Computed values

compound & space group & system & functional & remark & formation energy E$_{f}$ [eV] \\
\hline
cubic Ru$_{6}$Ca$_{4}$O$_{19}$ & No. 197 & neutral Ca vacancy (V$_{\mathrm{Ca}}$), at the Ca-rich extreme & DFT (r2SCAN) & - & 8.82 \\
Ba3Al2Ge2 & Immm & neutral Al vacancy, Al-rich & DFT (r2SCAN) & - & 1.46 \\
Ca2Rh & Fm-3m & neutral Ca vacancy, Ca-rich & DFT (r2SCAN) & - & 1.33 \\
monoclinic Ir$_{2}$SrBa$_{3}$O$_{9}$ & No. 15 & neutral O vacancy (V$_{\mathrm{O}}$), at (0.04, 0.18, 0.1), Wyckoff 8f, μ_O at the O-rich limit & DFT (r2SCAN) & - & 2.54 \\
cubic ordered Ga$_{0.875}$Al$_{0.125}$As & No. 216 & neutral As vacancy (V$_{\mathrm{As}}$), in the arsenic-rich limit, 16e position at fractional coordinates 0.88, 0.88, 0.88 & DFT (r2SCAN) & - & 3.95 \\
Rh2Al5 & P63/mmc & neutral Al vacancy, site 2a at 0 0 0, Al-rich & DFT (r2SCAN) & - & 2.00 \\
rutile ZnF$_{2}$ & - & neutral Zn vacancy (V$_{\mathrm{Zn}}$), at the Zn-rich extreme & DFT (r2SCAN) & - & 8.72 \\
rhombohedral Ti$_{3}$La$_{4}$O$_{12}$ & No. 148 & neutral Ti vacancy (V$_{\mathrm{Ti}}$), Wyckoff position 6c at (0, 0, 0.42), Ti-rich limit & DFT (r2SCAN) & - & 13.48 \\
TiNiSi-type CoMnSi & - & neutral Si vacancy (V$_{\mathrm{Si}}$), at the Si-rich extreme & DFT (r2SCAN) & - & 3.07 \\
scheelite-type ReRbO$_{4}$ & - & neutral O vacancy (V$_{\mathrm{O}}$), at the O-rich extreme & DFT (r2SCAN) & - & 4.12 \\
orthorhombic NiYGe$_{3}$ & No. 65 & neutral Ge vacancy (V$_{\mathrm{Ge}}$), Wyckoff 4j, x = 0, y = 0.06, z = 0.5, germanium-rich growth & DFT (r2SCAN) & ends as Ni on Ge's site beside a vacancy of Ni & 1.59 \\
tetragonal ordered CoGa$_{0.5}$Al$_{0.5}$ & No. 123 & neutral Co vacancy (V$_{\mathrm{Co}}$), at the Co-rich extreme & DFT (r2SCAN) & - & 0.69 \\
TeO2 & C2/c & neutral Te vacancy, Te-rich & r²SCAN+rVV10 & - & 5.82 \\
full-Heusler SnPd$_{2}$Sc & - & neutral Sc vacancy (V$_{\mathrm{Sc}}$), at the Sc-rich extreme & DFT (r2SCAN) & - & 2.60 \\
tetragonal GaIr$_{5}$Mg$_{2}$B$_{2}$ & No. 127 & neutral B vacancy (V$_{\mathrm{B}}$), at the B-rich extreme & DFT (r2SCAN) & - & 2.18 \\
cubic HfCa$_{6}$O$_{8}$ & No. 225 & neutral O vacancy (V$_{\mathrm{O}}$), in the oxygen-rich limit, 24e position at fractional coordinates 0.22, 0, 0 & DFT (r2SCAN) & - & 7.20 \\
orthorhombic GaYSr$_{2}$Te$_{5}$ & No. 36 & neutral Y vacancy (V$_{\mathrm{Y}}$), at the Y-rich extreme & r²SCAN+rVV10 & - & 6.42 \\
hexagonal Ir$_{3}$Sr$_{5}$O$_{12}$ & No. 189 & neutral O vacancy (V$_{\mathrm{O}}$), 3f site (0.79, 0, 0), under O-rich conditions & DFT (r2SCAN) & - & 3.51 \\
tetragonal Sn$_{6}$Ir$_{4}$Ba & No. 121 & neutral Sn vacancy (V$_{\mathrm{Sn}}$), Wyckoff position 4c at (0, 0.5, 0), Sn-rich limit & DFT (r2SCAN) & - & 1.16 \\
hexagonal Zr$_{5}$GeSb$_{3}$ & No. 193 & neutral Ge vacancy (V$_{\mathrm{Ge}}$), at the Ge-rich extreme & DFT (r2SCAN) & - & 1.17 \\
monoclinic Cd$_{2}$HgSe$_{3}$ & No. 9 & neutral Hg vacancy (V$_{\mathrm{Hg}}$), at the Hg-rich extreme & r²SCAN+rVV10 & - & 2.37 \\
tetragonal Al$_{3}$Ru$_{2}$ & No. 139 & neutral Al vacancy (V$_{\mathrm{Al}}$), in the aluminum-rich limit, 4e position at fractional coordinates 0, 0, 0.19 & DFT (r2SCAN) & - & 3.26 \\
Mo2GaC MAX phase & P63/mmc & neutral Mo vacancy, Mo-rich & DFT (r2SCAN) & - & 1.19 \\
monoclinic Sn$_{2}$Cu$_{2}$Sr & No. 12 & neutral Cu vacancy (V$_{\mathrm{Cu}}$), at the Cu-rich extreme & DFT (r2SCAN) & - & 0.74 \\